DFT-PBEsol predicts that Cl transport along the Σ5 (001) twist grain boundary in fcc Ir (remark: the same calculation in r2SCAN missed its lab check; may depend on the cell's width) has an activation energy in the easiest direction minus the bulk's of -1.11 eV and an activation energy in the easiest direction minus the bulk's, plus the segregation energy of -3.04 eV. DFT-PBEsol gives the band of the Si-O stretch of OH bonded to Si (mixed with the motion of the slab's own bonds; the higher in wavenumber of 2 such; one mode per cell) at the reacting site before the step O-MoCl4* + H2O → O-MoCl3(OH)* + HCl (earlier: MoCl5 binds at O-H and loses Cl as HCl) on α-cristobalite SiO₂(101) with a single-silanol density of 4.9 nm⁻² (1.6 nm² per periodic cell) (remark: such values missed their lab check in r2SCAN+rVV10) a harmonic wavenumber of 950 cm-1. hybrid DFT (HSE06) gives the Ru interstitial in sapphire (Al₂O₃) (charge -1, spin 1/2, about C1 symmetry, nucleus: Al with 6 O at 1.80 to 1.99 Å, 4.55 Å from the atom with the most spin) (remark: this charge is never the stable one; the isotropic part lacks core polarization) an isotropic ²⁷Al hyperfine coupling a of 32.9 MHz and an axial ²⁷Al hyperfine coupling b (A∥ = a + 2b) of 1.77 MHz. r²SCAN on r²SCAN+rVV10 geometries gives a Hf atom (bonded to 4 Cl, and to 3 Pd of the surface) of intact adsorbed HfCl4 on Pd(111) (clean surface) (adsorbed at a surface density of 0.95 × 10¹⁴ per cm²) a Bader charge of Hf (ground state) of 2.18 e, a Bader charge of Hf (with the core hole, counting its charge) of 1.98 e and an adsorbate's gain of Bader electrons with the core hole (which overstates the charge transfer) of 0.97. r²SCAN+rVV10 predicts that 2L InTe with GaSe-type layers in antiparallel orientation and AbbA CbbC registry (stacking sequence read from the bottom up, capital letters denote anions) (remark: not checked against measurements) has an energy relative to AbbA BaaB stacking of -0.56 meV per unit cell. binary-encounter-Bethe (BEB) theory on G0W0 levels//ωB97X-D3(BJ) predicts that gaseous ZrCp(OH)3 (name: (cyclopentadienyl)trihydroxozirconium) (remark: not checked against measurements) has an electron-impact ionization rate coefficient (Maxwellian electrons, kT = 2 eV) of 6.5e-16 m³/s, an electron-impact ionization rate coefficient (Maxwellian electrons, kT = 3 eV) of 5e-15 m³/s, an electron-impact ionization rate coefficient (Maxwellian electrons, kT = 5 eV) of 3.1e-14 m³/s and an electron-impact ionization rate coefficient (Maxwellian electrons, kT = 10 eV) of 1.6e-13 m³/s. DFT (r2SCAN) predicts that V segregated at the Σ5 (210)[001] symmetric tilt grain boundary in bcc Mo (1 solute atom per 0.89 nm²) (remark: not checked against measurements; the fracture surfaces are metastable) has a free-surface segregation energy from a substitutional site in bulk Mo (negative if bound) (solute left where the cleavage finds it) of -0.02 eV. HSE06 ΔSCF on r²SCAN+rVV10 geometries predicts that a Cl atom (bonded to Hf; Cl-Hf 2.41 Å) of intact adsorbed HfCl4 on wurtzite ZnO(101̄0) fluorinated to 11.9 F/nm² (adsorbed at a surface density of 0.75 × 10¹⁴ per cm²) (remark: its lab check passed, but had no case like this; the surface is metastable, as it has a lower form; at best metastable, as a reacted form is lower; a bond of the surface opens) has a core-level Cl 2p3/2 binding energy (from the vacuum level of the adsorbate-free surface, calibrated to one measured line) of 205.77 eV. ωB97M-V//ωB97X-D3(BJ) gives the gas-phase dissociation NbHEt4 → NbHEt3 + C2H5 (remark: not checked against measurements) a bond dissociation energy at 0 K of 1.86 eV. DFT (r2SCAN) gives HfO₂:Y (Pca2₁, 6.25% cation-site substitution, 1.56% of O sites vacant for charge balance) ((001) film, -1% biaxial strain, Hf₃₀Y₂O₆₃ SQS cell, homogeneous polarization switching with polar and spacer layers interchanged) (remark: the same calculation in r2SCAN+rVV10 missed its lab check; real films switch at far lower fields) an intrinsic coercive field from the path's steepest slope (forward) of 14.9 MV/cm and an intrinsic coercive field from the path's steepest slope (backward) of 10.9 MV/cm. r²SCAN+rVV10 gives the band of the bend of OH bonded to two La and Mo (the lower in wavenumber of 2 such; one mode per cell) at the reacting site after the step O-H* + MoO2Cl2 → O-MoO2Cl* + HCl on hydroxyl-terminated hexagonal La₂O₃(0001) with a surface OH density of 10.0 nm⁻² (1.2 nm² per periodic cell) (remark: not checked against measurements; one of several forms of this termination; the product may have lower forms) an infrared intensity (per cell, field normal to the surface) of 0.5 km/mol. rev-vdW-DF2 gives Sb in place of one Si atom 0.7 Å below the Si/Ti-terminated TiSi(210) surface (axes b < c < a) a height of Sb above the clean surface's top atoms of -0.08 Å, a displacement of Sb from the lattice site of 0.60 Å, a distance from Sb to the nearest Si of 2.56 Å, a distance from Sb to the nearest Ti of 2.59 Å, a Bader charge of Sb of -0.86 e and a largest displacement of a host atom of 0.19 Å. G0W0@ωB97X-D3(BJ)//ωB97X-D3(BJ) gives gaseous ZnMe(CH2Ph) (name: (benzyl)(methyl)zinc) (remark: not checked against measurements) a binding energy of occupied level 20 (counted from the highest, with levels of like energy grouped) of 21.4 eV, a binding energy of occupied level 21 (counted from the highest, with levels of like energy grouped) of 21.6 eV, a binding energy of occupied level 22 (counted from the highest, with levels of like energy grouped) of 23.3 eV, a binding energy of occupied level 23 (counted from the highest, with levels of like energy grouped) of 23.9 eV and a binding energy of occupied level 24 (counted from the highest, with levels of like energy grouped) of 26.2 eV. RPBE ΔSCF on r²SCAN+rVV10 geometries gives a C atom (bonded to 3 H and B, and to Ru of the surface; one of 3 alike) of intact adsorbed BMe3 on Ru(0001) (clean surface) (adsorbed at a surface density of 0.99 × 10¹⁴ per cm²) (remark: not checked against measurements) a core-level C 1s binding-energy shift (relative to C bonded to 3 H and B in gaseous BMe3, after adding the adsorbate-free surface's work function) of -1.30 eV. rev-vdW-DF2 gives the band of the bend of OH bonded to two Hf (mixed with the antisymmetric Hf-O stretch of O bonded to two Hf; the 4th highest in wavenumber of 5 such; one mode per cell) at the reacting site before the step O-HfCl3* + H2O → O-HfCl2(OH)* + HCl (earlier: HfCl4 binds at O-H and loses Cl as HCl) on a-HfO₂ with 6.7 surface OH sites per nm² (1.2 nm² per periodic cell) (remark: not checked against measurements; one small patch, and a learned potential made the glass) an infrared intensity (per cell, field normal to the surface) of 44 km/mol. r²SCAN+rVV10 gives HfO₂:La (Pca2₁, 6.25% cation-site substitution, 1.56% of O sites vacant for charge balance) ((001) film, biaxial strain ε = +2%, one Hf₃₀La₂O₆₃ quasirandom cell, lowest-lying unconstrained +P to −P path found, 32 f.u.) (remark: not checked against measurements) a switching barrier of 36.2 meV per formula unit.